Computed values

formula & case & theory & remark & initial-state Ga 1s binding-energy shift (relative to its element's mean in the defect-free film) [eV] & initial-state Ga 1s binding-energy shift (relative to the same atom without the defect) [eV] \\
\hline
a-InGaZnO₄ at a low density of 5.53 g/cm³ & Ga atom (bonded to 4 O; to 5 O without the defect; 2.46 Å from the defect) at an O vacancy (charge +2; the missing O was bonded to 1 In, 2 Ga and 1 Zn; nearest metals In at 2.4 Å, Ga at 2.5 Å, Zn at 2.5 Å, Ga at 2.7 Å and Ga at 3.3 Å) & r²SCAN & not checked against measurements; a learned potential made the glass; without the cell's charged background, about 0.2 eV higher per unit of positive charge; with the core hole its sign may differ & -0.38 & -0.30 \\